At the DFT-PBEsol level, the band of the Si-O stretch of OH bonded to Si (the lower in wavenumber of 2 such; one mode per cell) at the reacting site after the step O-H* + O-Hf(OH)3* → (O)2Hf(OH)2* + H2O (earlier: HfCl4 binds at O-H and loses Cl as HCl, then H2O replaces the grafted group's Cl with OH, releasing HCl (three times)) on OH-terminated amorphous SiO2 (4.1 OH nm⁻²) (1.5 nm² cell) (remark: such values missed their lab check in r2SCAN+rVV10; one small patch, and a learned potential made the glass; the product may have lower forms) shows a harmonic wavenumber of 1002 cm-1.

At the r2SCAN+rVV10 with PBEsol's Born charges and ε∞ level, anatase TiO2:Lu,Ta (1 Lu and 1 Ta at Ti sites, 16-formula-unit cell) (lowest arrangement found, stress-free, space group Pm, the ideal anatase cell's axes a ≤ b, single domain at 0 K and fixed strain) (remark: this method missed its lab check; the cell is polar, so this may be a frozen ferroelectric's response) shows a mean static permittivity of 55.9, a static permittivity along a of 64.2, a static permittivity along b of 78.4 and a static permittivity along c of 25.2.

At the DFT-HSE06 level, polar orthorhombic (Pca21) Hf0.25Zr0.75O2 with Ti on 6.25% of the cation sites (stress-free, one quasi-random Zr23Hf7Ti2O64 cell) (remark: not checked against measurements) shows a calculated band gap (counting any defect levels) of 4.79 eV.

At the r2SCAN with HSE06 band edges level, a Na(Hf) center in ferroelectric orthorhombic HfO2 (remark: a charge may not be stable; a further charge may be stable) shows a highest stable charge of 1 e.

At the r2SCAN+rVV10 level, Se2W in P6_3/mmc (2H polytype, in tension along [10-10], other stresses relaxed) shows a strain energy (at 15% tensile strain) of 204.6 meV/atom, a strain energy (at 17.5% tensile strain) of 265.2 meV/atom, a strain energy (at 20% tensile strain) of 330.0 meV/atom, a strain energy (at 22.5% tensile strain) of 398.0 meV/atom, a strain energy (at 25% tensile strain) of 468.1 meV/atom and a strain energy (at 27.5% tensile strain) of 539.2 meV/atom.

According to ωB97X-D3(BJ), the gas-phase ligand exchange Pt(CH3)2(cod) + SiH(CH3)3 → PtH(CH3)(cod) + Si(CH3)4 (cod: 1,5-cyclooctadiene) has a Pt-H distance (new bond in the first product) of 1.59 Å, a Pt-H Mayer bond order (new bond in the first product) of 0.92, a Hirshfeld charge on the Pt in the first product of 0.27 e, a Si-C distance (new bond in the second product) of 1.88 Å, a Si-C Mayer bond order (new bond in the second product) of 1.12 and a Hirshfeld charge on the Si in the second product of 0.39 e.

At the PBE0-D3(BJ)/SMD//B3LYP-D4 level, Si-Cl bond cleavage in Si(SiH3)3-Cl (cluster model of halogen-etched Si) by aqueous OH⁻ (no further explicit waters, etchant at 1 mol/L, direct path with no adduct) (remark: this method missed its lab check; with so few waters the separated reactants lie too high, so the etchant seems too reactive) shows a Gibbs energy of the reactant complex relative to the separated reactants (25 °C) of 19.2 kJ/mol and a Gibbs energy of the product complex relative to the separated reactants (25 °C) of -123.5 kJ/mol.

At the DFT-r2SCAN level, Al3Sc in Pm-3m (L12 structure, in shear on (001) along [110], other stresses relaxed) shows a strain normal to the plane (at 1.4% shear strain) of 0.0 %, a strain normal to the plane (at 3.5% shear strain) of 0.1 %, a strain normal to the plane (at 7% shear strain) of 0.4 %, a strain normal to the plane (at 10.5% shear strain) of 1.1 %, a strain normal to the plane (at 14% shear strain) of 2.2 % and a strain normal to the plane (at 17.5% shear strain) of 4.1 %.